According to r²SCAN, HfCu2Si2 [Cmcm] has a rigidity modulus of 86 GPa and a Young modulus of 216 GPa. According to r²SCAN+rVV10, hexagonal GaAlTe$_2$ [P6$_3$mc, hexagonal] has a rigidity modulus of 16 GPa and a Young modulus of 41 GPa. At the r²SCAN level, orthorhombic MoOsIr$_2$ [Cmcm, orthorhombic] shows a rigidity modulus of 229 GPa and a Young modulus of 571 GPa. According to r²SCAN, tetragonal GaAlSiS$_4$ [I$\bar{4}$, tetragonal] has a rigidity modulus of 7 GPa and a Young modulus of 18 GPa. At the r²SCAN+rVV10 level, orthorhombic CsVO$_3$ [Pbcm, orthorhombic] shows a rigidity modulus of 16 GPa and a Young modulus of 40 GPa. According to r²SCAN+rVV10, AgTaMo2S6 [Cmc2_1] has a rigidity modulus of 27 GPa and a Young modulus of 73 GPa. According to r²SCAN+rVV10, ikunolite (Bi$_4$S$_3$) has a rigidity modulus of 16 GPa and a Young modulus of 42 GPa. At the r²SCAN level, cubic NiAlGe [F$\bar{4}$3m, cubic] shows a rigidity modulus of 57 GPa and a Young modulus of 151 GPa. At the r²SCAN level, hexagonal RbSc$_{15}$O$_4$ [P6$_3$/mmc, hexagonal] shows a rigidity modulus of 49 GPa and a Young modulus of 119 GPa. According to r²SCAN, hexagonal V$_4$Au$_2$C$_3$ [P$\bar{6}$m2, hexagonal] has a rigidity modulus of 89 GPa and a Young modulus of 235 GPa. At the r²SCAN level, tetragonal SrSiN$_2$ [I$\bar{4}$2d, tetragonal] shows a rigidity modulus of 77 GPa and a Young modulus of 195 GPa. According to r²SCAN+rVV10, rhombohedral SrThBi$_2$ [R$\bar{3}$m, rhombohedral] has a rigidity modulus of 29 GPa and a Young modulus of 72 GPa. According to r²SCAN+rVV10, trigonal LiMgScTe$_3$ [P$\bar{3}$1m, trigonal] has a rigidity modulus of 28 GPa and a Young modulus of 71 GPa. At the r²SCAN+U level, monoclinic MgV$_2$O$_6$ [C2/c, monoclinic] shows a rigidity modulus of 34 GPa and a Young modulus of 85 GPa. At the r²SCAN level, orthorhombic ThSnGe [Cmcm, orthorhombic] shows a rigidity modulus of 49 GPa and a Young modulus of 124 GPa. At the r²SCAN level, MnGaO3 [P-1] shows a rigidity modulus of 89 GPa and a Young modulus of 232 GPa. At the r²SCAN level, tetragonal La$_2$AlB$_{10}$ [I$\bar{4}$m2, tetragonal] shows a rigidity modulus of 87 GPa and a Young modulus of 215 GPa. According to PBEsol, orthorhombic La$_2$GaSe [Cmcm, orthorhombic] has a rigidity modulus of 31 GPa and a Young modulus of 79 GPa. At the r²SCAN+rVV10 level, cubic Li$_9$Cu$_7$Te$_8$ [F$\bar{4}$3m, cubic] shows a rigidity modulus of 32 GPa and a Young modulus of 80 GPa. According to r²SCAN, cubic Sc$_6$Zr$_{21}$C$_{26}$ [Fm$\bar{3}$m, cubic] has a rigidity modulus of 150 GPa and a Young modulus of 362 GPa. According to r²SCAN+U+rVV10, Sr2NiF6 [P21/c] has a rigidity modulus of 41 GPa and a Young modulus of 107 GPa. At the r²SCAN level, Ba2CeBiO6 [P-1] shows a rigidity modulus of 50 GPa and a Young modulus of 131 GPa. At the r²SCAN+U+rVV10 level, monoclinic Cu(HSO$_4$)$_2$ [P2$_1$/c, monoclinic] shows a rigidity modulus of 19 GPa and a Young modulus of 47 GPa. At the r²SCAN level, tetragonal CsAlSi [P4/nmm, tetragonal] shows a rigidity modulus of 15 GPa and a Young modulus of 34 GPa. At the r²SCAN+rVV10 level, tetragonal Cs$_2$NaCaH$_5$ [I4mm, tetragonal] shows a rigidity modulus of 12 GPa and a Young modulus of 28 GPa. At the r²SCAN+rVV10 level, tetragonal AlGeSe$_4$ [I$\bar{4}$2m, tetragonal] shows a rigidity modulus of 13 GPa and a Young modulus of 34 GPa. At the r²SCAN level, tetragonal Ti$_2$Mo$_2$MnAlSi$_2$ [I4/m, tetragonal] shows a rigidity modulus of 94 GPa and a Young modulus of 238 GPa. According to r²SCAN, orthorhombic CdIn$_2$GeN$_4$ [Pmn2$_1$, orthorhombic] has a rigidity modulus of 64 GPa and a Young modulus of 169 GPa. According to r²SCAN, NiRuP6 [C2/m] has a rigidity modulus of 104 GPa and a Young modulus of 253 GPa. According to r²SCAN, rhombohedral ZrTa$_2$Be$_2$C$_4$ [R$\bar{3}$m, rhombohedral] has a rigidity modulus of 217 GPa and a Young modulus of 514 GPa. At the r²SCAN+rVV10 level, tetragonal LiAlGeTe$_4$ [I$\bar{4}$, tetragonal] shows a rigidity modulus of 15 GPa and a Young modulus of 37 GPa. According to r²SCAN, monoclinic Sc$_4$V$_6$C$_9$ [Cm, monoclinic] has a rigidity modulus of 155 GPa and a Young modulus of 374 GPa.